We ran GAM on Co$_{3}$Pt$_{2}$Cu$_{3}$ (Pmmm) and found that its density of states within about 0.4 eV of the Fermi energy is 1.094 states/eV per atom, its spin polarization near the Fermi level is -78.23 % and its maximum local spin moment is 1.965 Bohr magnetons.
We ran PET-OMat-S (machine-learned potential) on SrAg2Zn (R-3m) (remark: without LO-TO splitting) and found that its top zone-centre optical mode is 152 cm^-1.
When Pb substituting for Sr in infinite-layer SrCuO2 (P4/mmm) (1 in 8) is calculated with hybrid DFT (HSE06), the energy of substitution is 4.4 eV.
We ran PET-OMat-S (machine-learned potential) on MoFe$_{2}$Pt$_{3}$ (P4/mmm) and found that its single-crystal elastic constant C44 is 118.4 GPa, its Poisson's ratio (Voigt–Reuss–Hill average) is 0.291, its speed of sound (longitudinal, polycrystalline) is 4.751 km s⁻¹, its polycrystalline transverse sound velocity is 2.580 km s⁻¹ and its θ$_{D}$ from elastic constants is 351.7 K.
When Cr3Mo3Ge2 (R32) is calculated with DFT (r2SCAN), the a is 6.735 angstrom, the unit-cell parameter c is 8.223 angstrom, the D$_{calc}$ is 9.085 g/cm3, the mean distance to the closest neighbouring atom is 2.435 angstrom and the mean separation ⟨d⟩ between molybdenum and its 14 closest neighbors is 2.768 angstrom.
We ran DFT (r2SCAN) on neutral H in an interstitial position in rhombohedral BN (50-site supercell) and found that its total spin moment per cell is 1 Bohr magnetons and its maximum local spin moment is 0.050 Bohr magnetons.
When a neutral Zr vacancy (next to 6 S) in Zr2Pt3S5Se5 (P3m1) (45-atom cell, from the pure elements) is calculated with HSE06+D3(BJ) (remark: doubtful: it includes the strain energy of another functional's geometry), the defect formation energy is 10.4 eV.
We ran hybrid DFT (HSE06) on the (0 1 0) surface of V$_{5}$Ge (Cmmm) (6.1 Å thick film) (remark: doubtful: it includes the strain energy of another functional's geometry) and found that its surface energy per unit area is 3.4 J/m2.
When a (110) film of NbNi2Sn (about 11 Å thick, with Al for the outermost Sn) is calculated with DFT (PBEsol), the density of states within about 0.2 eV of the Fermi energy is 0.697 states/eV per atom.
We ran DFT (r2SCAN) on a Cu dopant on a Ni site in CoNi$_{2}$Al$_{4}$ (R$\bar{3}$m) (substituted fraction x = 1/8) and found that its density of states within about 0.4 eV of the Fermi energy is 0.274 states/eV per atom.
We ran DFT (r2SCAN) on neutral Ga on the In site (site 1 of 4) in In$_{4}$Ga$_{2}$P$_{3}$As$_{3}$ (Pm) (24-site supercell) and found that its mean outward relaxation of the nearest neighbours around the defect is -0.125 angstrom and its greatest distance moved by any host atom is 0.152 angstrom.
We ran OFR2 on neutral Zr on the Mg site (site 1 of 3) in Mg$_{3}$ZrIr$_{4}$ (P4/mmm) (32-site supercell) and found that its density of states within about 0.4 eV of the Fermi energy is 0.345 states/eV per atom.
We ran DFT (r2SCAN) on BaAuO$_{2}$ (C2/m) and found that its average volume per atom is 18 Å^3/atom.
We ran SG4 on a Se dopant on an As site (next to 3 Al and 1 In) in ordered In$_{0.625}$Al$_{0.375}$As$_{0.25}$Sb$_{0.75}$ (Pm) (substituted fraction x = 1/4) (remark: doubtful) and found that its energy of substitution is -0.1 eV.
We ran DFT (r2SCAN) on a neutral vacant Mn site (4-fold site) in Y$_{3}$Mn$_{3}$S$_{8}$ (R$\bar{3}$m) (28-site supercell) (remark: not the ground state) and found that its density of states within about 0.4 eV of the Fermi energy is 0.192 states/eV per atom, its spin polarization near the Fermi level is 93.12 %, its total spin moment per cell is 21 Bohr magnetons and its maximum local spin moment is 4.285 Bohr magnetons.
When NiAu$_{4}$Ag (P4/mmm) is calculated with DFT (r2SCAN), the average volume per atom is 16 Å^3/atom.
We ran hybrid DFT (HSE06) on a (100) film of Ta4W (about 7 Å thick ({210} on the underlying cubic axes), with Mo for the outermost Ta) and found that its calculated bandgap is 0.0 eV.
When the (11$\bar{2}$0) surface of TlSbTeO$_{6}$ (P312) (10.6 Å thick film) is calculated with DFT (PBEsol), the E$_{vac}$ − E$_{VBM}$ is 7.2 eV.
We ran DFT (r2SCAN) on the (1 1 0) surface of MgZr$_{4}$Cu (P4/mmm) (8.8 Å thick film) and found that its surface energy per unit area is 1.7 J/m2.
When La2Te5 (Cmcm) is calculated with r2SCAN+D3(BJ), the density of states within about 0.4 eV of the Fermi energy is 0.215 states/eV per atom.
When a Pb dopant on a Si site (site 6 of 9) in ordered Ge$_{2.5}$Si$_{4.5}$C (Cm) (substituted fraction x = 1/27) is calculated with optB88-vdW (remark: doubtful: it includes the strain energy of another functional's geometry), the energy of substitution is 1.7 eV.
When the (11$\bar{2}$0) surface of ordered InP$_{0.25}$As$_{0.25}$Sb$_{0.5}$ (P3m1) (11.0 Å thick film) is calculated with hybrid DFT (HSE06), the conduction band minimum below the vacuum level is 3.9 eV.
We ran r2SCAN+SOC on the (1 0 0) surface of SrZn$_{2}$GeSi (I4mm) (4.3 Å thick film) and found that its WF is 3.4 eV.
We ran r2SCAN+rVV10 on double perovskite Ba$_{2}$NiMoO$_{6}$ and found that its calculated bandgap is 2.1 eV.
When a Co dopant on a Ru site (next to 5 As and 1 P) in ordered RuAs$_{1.5}$P$_{0.5}$ (Pm) (substituted fraction x = 1/8) is calculated with DFT (PBEsol), the energy of substitution is 0.4 eV.
We ran hybrid DFT (HSE06) on Ti$_{2}$TaSb (P4$_{2}$/mmc) and found that its density of states within about 0.4 eV of the Fermi energy is 1.026 states/eV per atom.
We ran hybrid DFT (HSE06) on W$_{2}$Al$_{3}$Ge (Amm2) and found that its calculated bandgap is 0.0 eV.
When Li substituting for Mg (site 3 of 5) in Mg15Sc (P-6m2) (1 in 45) is calculated with SCAN+rVV10, the density of states within about 0.4 eV of the Fermi energy is 0.465 states/eV per atom.
When a neutral vacant Hg site in RhHg$_{2}$ (P4/mmm) (24-site supercell) is calculated with DFT (r2SCAN), the density of states within about 0.4 eV of the Fermi energy is 0.477 states/eV per atom.
We ran r2SCAN+SOC on Ru$_{6}$IrAg (P4/mmm) and found that its density of states within about 0.4 eV of the Fermi energy is 1.135 states/eV per atom.
We ran DFT (PBEsol) on a (001) film of MgZrSn (about 8 Å thick (on the ordered crystal's own axes), with Pb for the outermost Sn) and found that its WF is 4.2 eV.
We ran r2SCAN+SOC on the (10$\bar{1}$0) surface of Y$_{4}$PdZn$_{2}$Al (R$\bar{3}$m) (7.2 Å thick film) (remark: doubtful: it includes the strain energy of another functional's geometry) and found that its surface energy per unit area is 1.3 J/m2.